| crystal | symmetry | method | modulus of elasticity in shear [GPa] | E-modulus [GPa] | experiment |
|---|---|---|---|---|---|
| orthorhombic Y$_{16}$RhSi$_{31}$ | Fmm2 | r2SCAN | 30 | 81 | - |
| Zr2CoCuSn2 | P3m1 | r²SCAN+rVV10 | 71 | 179 | - |
| triclinic Sr$_{3}$PbI$_{8}$ | P$\bar{1}$ | r2SCAN | 9 | 23 | - |
| D8m V$_{5}$Si$_{3}$ | - | r2SCAN | 130 | 324 | shear modulus 101 GPa, Young's modulus 257 GPa (D8m) |
| Li2W2O7 | P-1 | r²SCAN+rVV10 | 29 | 76 | - |
| monoclinic MgHf$_{15}$Si$_{16}$ | Cm | r2SCAN | 93 | 232 | - |
| LaPd12B6 | Cmc21 | r2SCAN | 52 | 140 | - |
| Zr5Ge4 | P41212 | r2SCAN | 78 | 195 | - |
| TaRhP | Pnma | r²SCAN+rVV10 | 87 | 235 | - |
| orthorhombic NaNbO$_{3}$ | Pnma | r2SCAN | 48 | 116 | - |
| monoclinic Mn$_{2}$Ge$_{3}$O$_{8}$ | C2/m | r²SCAN+U | 57 | 153 | - |
| ScMgCo4B4 | P4/mmm | r2SCAN | 120 | 297 | - |
| ThCu4Al8 | I4/mmm | r2SCAN | 61 | 156 | - |
| tetragonal Nb$_{5}$Si$_{3}$ | I4/mcm | PBEsol | 133 | 329 | Young's modulus 330 GPa |
| orthorhombic CsCu$_{2}$TaSe$_{4}$ | Ama2 | r²SCAN+rVV10 | 9 | 23 | - |
| tetragonal Nb$_{4}$FeSi | P4/mcc | r2SCAN | 99 | 252 | - |